First-principles data

Task: estimate the r2SCAN meta-GGA result for WSb<sub>2</sub>S (C2/m, #12).
Answer: volume-normalised absorption cross-section of a small spherical particle in water over 400–700 nm 11 μm²/μm³ and volume-normalised absorption cross-section of a small spherical particle in water over 700–1350 nm 3.4 μm²/μm³